compound  space group  theory  density of electronic states g(E) within roughly 0.4 eV on either side of the Fermi level [states/eV per atom]  spin polarisation of the electronic states near the Fermi level [%]  largest atomic spin magnetic moment [μB]
CoAg$_4$Cu$_3$  P3m1, #156  MN15-L  0.391  -33.33  2.169